amorphous In-Ga-Zn oxide (In:Ga:Zn = 2:1:1), O atom (bonded to 3 In; 3.83 Å from the defect) at interstitial H (charge -1; as a hydroxyl; nearest metals In at 2.5 Å, In at 2.7 Å, Zn at 2.7 Å, In at 2.8 Å and Ga at 3.0 Å)
functional: LAK on r2SCAN geometries
remark: such values missed their lab check; a learned potential made the glass; metals trap two of the electrons, and in HSE06 such forms are almost never as stable as charge +1; includes a lasting rearrangement of the glass
oxygen-17 quadrupolar coupling C_Q: 4.48 MHz

dangling bond on an N atom bonded to two Si, near Si3N4/polar-Al0.25Ga0.75N interfaces, 3.3 Å into the amorphous Si3N4 from interface 1, the metal face, (0001), of Al0.25Ga0.75N against Si3N4, total charge 0, reaction: N• + H2 → N-H + H
functional: RPBE
remark: one path at one site in one model; not checked against measurements
initial-state energy relative to the isolated neutral dangling bond and gas-phase H2: 0.82 eV
transition-state energy relative to the isolated neutral dangling bond and gas-phase H2: 0.97 eV
formation energy of the final state from the neutral dangling bond and gas-phase H2: 0.48 eV
reaction energy at infinite separation of reactants and products: 0.13 eV

the gas-phase dissociative electron attachment e⁻ + Cu(nacnac)(CO) → Cu(CO) + nacnac⁻, nacnac: N,N'-dimethyl-2,4-pentanediiminato
functional: r2SCAN-D4//ωB97X-D3(BJ)
remark: not checked against measurements
reaction threshold energy from thermochemistry at 0 K: 2.92 eV

free-standing (01-11) film of 2 cation layers cut from hexagonal (P-3m1) La2O3, indices based on a 3.9 × 3.9 × 6.1 Å unit cell, bare surfaces
functional: r2SCAN+rVV10
remark: not checked against measurements
mean d(M–O_3c) at the surface: 2.35 Å
mean QTAIM charge of surface O with 3 nearest-neighbour cations: -1.37 e
mean d(M–O_4c) at the surface: 2.35 Å
mean QTAIM charge of surface O with 4 nearest-neighbour cations: -1.34 e
mean d(M–O_5c) at the surface: 2.69 Å
mean QTAIM charge of surface O with 5 nearest-neighbour cations: -1.43 e

clean Si(100)-p(2×2) surface with asymmetric dimers, surface Si atom (bonded to 4 Si, and to Al of the adsorbate; 1.7 Å below the adsorbate-free surface's top heavy atom) beside intact adsorbed AlHMe2, 0.85 nm⁻² coverage
functional: r2SCAN ΔSCF on r2SCAN+rVV10 geometries
remark: its lab check passed, but had no case like this; at best metastable, as a reacted form is lower
Si 2p3/2 core-level binding energy (CLBE, from the surface's pre-adsorption vacuum level, aligned to one measured peak): 104.64 eV
Si 2p3/2 relative binding energy (substrate line set to zero): 0.40 eV
Si 2p3/2 initial-state shift vs. the substrate line: 0.35 eV
final-state term of ΔE_B(Si 2p3/2) relative to the substrate peak: 0.05 eV

gas-phase reaction Cu(acac)2 → Cu(acac) + acac, acac: acetylacetonate
functional: a collision-limit estimate on ωB97M(2)//PBE0-D3(BJ) with Lindemann falloff
remark: not checked against measurements
log10 of the upper-bound rate coefficient in s⁻¹ (300 °C, 100 Pa N2 buffer gas): -4.3

hydroxylated monoclinic HfO2 (-111) facet with 2.3 terminal OH and 2.3 μ-OH groups per nm², surface Hf atom (bonded to 6 O, and to Cl of the adsorbate; 1.8 Å below the adsorbate-free surface's top heavy atom; one of 3 alike) beside reacted HfCl4 (split into Cl3Hf (on Hf and O) and Cl (on Hf)), 0.76 nm⁻² coverage
functional: HSE06 ΔSCF on r2SCAN+rVV10 geometries
remark: its lab check passed, but had no case like this; its calibration, in a metal, may not carry over; other products may be lower; less sure for a transition metal in a compound
Hf 4f7/2 core-level binding energy (CLBE, from the surface's pre-adsorption vacuum level, aligned to one measured peak): 21.41 eV

H_O in a-GaZnO (Ga:Zn = 1:2), H attached to both Ga (1.58 Å) and Zn (2.12 Å), 2.56 Å from the closest O, charge state q = +1
functional: r2SCAN
remark: a learned potential made the glass; this method's wavenumbers just missed their lab check
highest harmonic vibrational frequency of H: 1799 cm^-1
Bader net charge on hydrogen: -0.44 e